Simulation summary

With GGA-PBEsol, we obtain for Hf3VC4 (Pm-3m) a density of states within about 0.4 eV of the Fermi energy of 0.343 states/eV per atom, a Hill-averaged shear modulus GH of 190.8 GPa, a Hill Young's modulus EH of 460.1 GPa, a mixing enthalpy with respect to Fm-3m HfC and Fm-3m VC of 128.9 meV/atom, a polycrystalline Poisson's ratio ν (Hill average) of 0.206 and a polycrystalline longitudinal sound velocity of 6.689 km s⁻¹.
With GGA-PBEsol, we obtain for IrAgCu2 (P4/mmm) a formation energy per atom of 0.17 eV per atom.
With AM05, we obtain for Hf2ZrIn (P4/mmm) a lowest ω_opt(Γ) (< 0 if imaginary) of 81.02 cm-1.
With rev-vdW-DF2, we obtain for TeSbBr (P3m1) (on the lattice of TeAsBr) (remark: without LO-TO splitting) a highest-frequency Γ mode without LO–TO splitting of 211 cm-1.
With r2SCAN+D3(BJ), we obtain for YSc4InN6 (Pm) (remark: doubtful: it includes the strain energy of another functional's geometry) a formation energy per atom of -1.81 eV per atom.
With GGA-PBEsol, we obtain for TiSnPt2S7Te (Cm) a calculated VBM–CBM gap of 0.23 eV.
With GGA-PBEsol, we obtain for MgSe (R3m) (+2% uniaxial strain along [1-100]) a lowest ω_opt(Γ) (< 0 if imaginary) of 47.01 cm-1, an average high-frequency dielectric constant of 4.765 and an orientationally averaged refractive index in the long-wavelength limit of 2.183. In the lab, unstrained MgSe (phase not stated) shows a refractive index of 2.44 (at 589 nm). In the lab, unstrained MgSe (rock salt, Fm-3m) shows an electronic permittivity of 5.9.
With r²SCAN, we obtain for InAl4BiSb4 (Cm) a lowest ω_opt(Γ) (< 0 if imaginary) of 44.20 cm-1.
Calculations on Mg3YAu4 (P4/mmm) with PET-OMAD-S (machine-learned potential) yield a bulk modulus K of 87 GPa.
Calculations on MgAu2F8 (C2/m) with optB88-vdW yield a calculated Eg^dir of 1.728 eV.
With SCAN+rVV10, we obtain for CsK2Rb2F5 (C2/m) (-3% uniaxial strain along [001]) a calculated Eg^dir of 6.390 eV.
With SCAN0, we obtain for wurtzite CdSe (P63mc) a calculated VBM–CBM gap of 2.40 eV. When CdSe (P63mc) is measured, the band gap is 1.74 eV (300 K).